compound  case  functional  remark  result
hydroxylated wurtzite-phase ZnO(10-10) carrying 3.0 terminal and 3.0 bridging OH with 3.0 co-adsorbed H2O per nm²  Cl atom (bonded to Zn of the surface; accepting 2 H bonds from O) of reacted SiMe3Cl (split into C3H10OSi (with OH from the slab, with no bond to the surface) and Cl (on Zn)), adsorbed at an areal density of 0.75/nm²  PBEsol ΔSCF on r2SCAN+rVV10 geometries  not checked against measurements; other products may be lower  Cl 2p3/2 core-electron binding energy (CEBE) shift referenced to Cl attached to Si in an isolated Si(CH3)3Cl molecule -1.94 eV
bare TiN (100) substrate  Cl atom (bonded to Si) of intact adsorbed SiH3Cl, adsorbed at an areal density of 0.86/nm²  PBEsol ΔSCF on r2SCAN+rVV10 geometries  not checked against measurements; at best metastable, as a reacted form is lower; the hole is probably overscreened in this small cell; a charge-transfer final state, so the main line may lie higher  ΔBE(Cl 2p3/2) vs. Cl bonded to Si in SiH3Cl(g) (adsorbate-free surface work function Φ added) -4.17 eV